Simulation summary

We ran PBE0-D3(BJ)//ωB97X-D3(BJ) on the gas-phase ion-pair formation e⁻ + BMe2(OSiH3) → BMe(OSiH3)⁺ + CH3⁻ + e⁻ (remark: not checked against measurements) and found that its thermochemical threshold energy at 0 K is 9.93 eV. We ran ωB97M-V//ωB97X-D3(BJ) on the gas-phase dissociative electron attachment e⁻ + GeCl2(NEtMe) → GeCl(NEtMe) + Cl⁻ (remark: not checked against measurements) and found that its thermochemical threshold energy at 0 K is -1.64 eV. We ran PBE0-D3(BJ)//ωB97X-D3(BJ) on the polar dissociation of an isolated TaOF molecule to TaF⁺ and O⁻ by electron impact (remark: not checked against measurements) and found that its thermochemical threshold energy at 0 K is 13.91 eV. When the gas-phase dissociative ionization e⁻ + AlH2(AsH3) → AlH2⁺ + AsH3 + 2 e⁻ is calculated with r²SCAN-D4//ωB97X-D3(BJ) (remark: not checked against measurements), the thermochemical threshold energy at 0 K is 7.81 eV.